{"formula": "Mg3HgS4", "sg": "Pmm2", "xc": "PET-OMat-S (machine-learned potential)", "incompressibility [GPa]": 53}
{"formula": "Ir-Ni-Cu-Au compound IrNi5CuAu", "sg": "Immm, orthorhombic", "xc": "MACE-MPA-0 (machine-learned potential)", "incompressibility [GPa]": 200}
{"formula": "LaLuBi2", "sg": "P4/mmm", "xc": "PET-OMat-S (machine-learned potential)", "incompressibility [GPa]": 48}
{"formula": "La-Zn-Al compound La4Zn2Al", "sg": "R-3m, rhombohedral", "xc": "r²SCAN", "incompressibility [GPa]": 38}
{"formula": "Ca-Ga-Sn compound CaGaSn4", "sg": "Immm, orthorhombic", "xc": "PET-OMat-S (machine-learned potential)", "incompressibility [GPa]": 40}
{"formula": "Ti-Ni compound TiNi7", "sg": "P-6m2, hexagonal", "case": "on the lattice of VNi7", "xc": "GGA-PBEsol", "incompressibility [GPa]": 249}
{"formula": "Rh-Cu compound RhCu7", "sg": "Fm-3m, cubic", "xc": "GFN1-xTB (tight binding)", "incompressibility [GPa]": 87}
{"formula": "lanthanum copper cobalt phosphide (LaCuCoP2)", "sg": "I-4m2, tetragonal", "xc": "PET-OMat-S (machine-learned potential)", "incompressibility [GPa]": 88}
{"formula": "calcium zirconate", "sg": "P4/mbm, tetragonal", "xc": "GGA-PBEsol", "incompressibility [GPa]": 159, "experimental value": "CaZrO3 (GdFeO3-type perovskite, Pnma): bulk modulus 154 GPa (isothermal, from high-pressure compression)"}
{"formula": "Cu6AuSn", "sg": "P-6m2", "xc": "SevenNet-l3i5 (machine-learned potential)", "incompressibility [GPa]": 130}
{"formula": "Pd-Co-Pt-Ni compound Pd6CoPtNi4", "sg": "Amm2, orthorhombic", "xc": "PET-OMat-S (machine-learned potential)", "incompressibility [GPa]": 172}
{"formula": "Y-Cu-Ga compound YCu4Ga", "sg": "Cmmm, orthorhombic", "xc": "PET-OMat-S (machine-learned potential)", "incompressibility [GPa]": 101}
{"formula": "RbAuTeSe2", "sg": "C2/c, monoclinic", "case": "on the lattice of CsAuTeSe2", "xc": "PET-OMat-S+D3(BJ) (machine-learned potential)", "incompressibility [GPa]": 13}
{"formula": "Li3NbSeTe3", "sg": "R3m, rhombohedral", "xc": "MACE-MPA-0+D3(BJ) (machine-learned potential)", "incompressibility [GPa]": 15}
{"formula": "Pt-Cu-Al-In compound Pt6Cu3AlIn2", "sg": "C2/m, monoclinic", "xc": "PET-OMat-S (machine-learned potential)", "incompressibility [GPa]": 173}
{"formula": "Ta2Al3Ti2", "sg": "R-3m", "xc": "EAM (force field)", "incompressibility [GPa]": 109}
{"formula": "zirconium germanate", "sg": "I-4m2, tetragonal", "xc": "SevenNet-l3i5+D3(BJ) (machine-learned potential)", "incompressibility [GPa]": 169, "experimental value": "ZrGeO4 (I41/a): bulk modulus 238 GPa"}
{"formula": "lanthanum zinc oxide (LaZn3O4)", "sg": "Pm-3n, cubic", "xc": "SevenNet-0 (machine-learned potential)", "incompressibility [GPa]": 130}
{"formula": "nickel zinc arsenide (Ni9ZnAs2)", "sg": "P4/mmm, tetragonal", "xc": "SevenNet-0 (machine-learned potential)", "incompressibility [GPa]": 160}
{"formula": "NbAgSi2", "sg": "P4/nmm", "xc": "HSE03+SOC", "incompressibility [GPa]": 156}
{"formula": "Hf2MoTiO8", "sg": "C222", "xc": "PET-OMat-S (machine-learned potential)", "incompressibility [GPa]": 177}
{"formula": "Ca3Mg6Sb2NAs3", "sg": "P31m, trigonal", "xc": "PET-MAD-S 1.6 (machine-learned potential)", "incompressibility [GPa]": 43}
{"formula": "ordered NaBr0.5I0.5", "sg": "P4/mmm, tetragonal", "xc": "PBEsol+D3", "incompressibility [GPa]": 23}
{"formula": "Pb3MgTeSSe2", "sg": "C2/m, monoclinic", "xc": "MACE-MPA-0 (machine-learned potential)", "incompressibility [GPa]": 42}